DFT results

1. reaction Ru(EtCp)2* + H* → Ru(EtCp)* + EtCpH* on Ru(0001) precovered with 10.1 H per nm², 1.59 nm² cell, EtCpH: 1-ethylcyclopentadiene: optB88-vdW//rev-vdW-DF2 (remark: the same calculation in rev-vdW-DF2 missed its lab check on clean surfaces' barriers; the search may have missed a lower arrangement of the layer; the path may rise further; only an estimate, as no saddle converged) activation barrier from the separately adsorbed reactants 1.05 eV
2. cyclo[CH₂CHCHCH₂CHCHCHCH]_ad + O_ad → cyclo[CH₂CHCHCHCHCHCHCH]_ad + OH_ad on the (111) surface of Cu: optB88-vdW//rev-vdW-DF2 (remark: the same calculation in rev-vdW-DF2 missed its lab check) activation barrier from the separately adsorbed reactants 0.28 eV
3. the reaction IrF6* + AlH3* → IrF5* + AlH3F* on Ir(111): optB88-vdW//rev-vdW-DF2 (remark: the same calculation in rev-vdW-DF2 missed its lab check; a bond is so stretched that an adsorbate may be little more than its pieces; the barrier may be far too high, as the path may not begin at the reactant's lowest pose) activation barrier from the separately adsorbed reactants 0.47 eV
4. the reaction CCHCHCHCHC* + O* → CCHCHCCHC* + OH* on Rh(111): optB88-vdW//rev-vdW-DF2 (remark: the same calculation in rev-vdW-DF2 missed its lab check) activation barrier from the separately adsorbed reactants 1.37 eV
5. the reaction CH2C(C)O* + O* → CHC(C)O* + OH* on Mo(111): rev-vdW-DF2 (remark: this method missed its lab check; the barrier may be too low, as DFT didn't follow the whole path) activation barrier from the separately adsorbed reactants 1.30 eV
6. Al(CH₃)₃Cl* + Rh(CO)₂* → Al(CH₃)₂Cl* + Rh(CH₃)(CO)₂* on RhAl(110) (Al/Rh termination): RPBE//rev-vdW-DF2 (remark: a pose with a barely broken bond is lower) activation barrier from the separately adsorbed reactants 0.41 eV
7. reaction H₂O* + Cl* → HCl* + OH* on the Al/Co-terminated CoAl(110) surface: optB88-vdW//rev-vdW-DF2 (remark: the same calculation in rev-vdW-DF2 missed its lab check) activation barrier from the separately adsorbed reactants 0.97 eV
8. reaction Ti(CH3CH(CH3)O)2* + H* → Ti(CH3CH(CH3)O)* + CH3CH(CH3)OH* on N/Ti-terminated TiN(100): rev-vdW-DF2 (remark: this method missed its lab check) activation barrier from the separately adsorbed reactants 2.34 eV
9. the reaction WCl5* + BH2* → WCl4* + BH2Cl* on W(110): optB88-vdW//rev-vdW-DF2 (remark: the same calculation in rev-vdW-DF2 missed its lab check; only an estimate, as no saddle converged) activation barrier from the separately adsorbed reactants 0.07 eV
10. Al(CH₃)₃I* + ScI₂* → Al(CH₃)₂I* + Sc(CH₃)I₂* on Al₃Sc(111) (Al/Sc termination): optB88-vdW//rev-vdW-DF2 (remark: the same calculation in rev-vdW-DF2 missed its lab check; an adsorbate has partly split; the saddle is only one stage's, and another may be higher; DFT didn't follow the whole path) activation barrier from the separately adsorbed reactants 0.20 eV
11. reaction Al(C2H5)3* + TiCpCl3* → Al(C2H5)3Cl* + TiCpCl2* on Al-terminated γ-TiAl(110): optB88-vdW//rev-vdW-DF2 (remark: the same calculation in rev-vdW-DF2 missed its lab check; only an estimate, as no saddle converged) activation barrier from the separately adsorbed reactants 0.28 eV
12. reaction Si2H6* + Cl* → SiH3SiH2* + HCl* on Mo/Si-terminated tetragonal MoSi2(110): RPBE//rev-vdW-DF2 (remark: an adsorbate has partly split) activation barrier from the separately adsorbed reactants 1.13 eV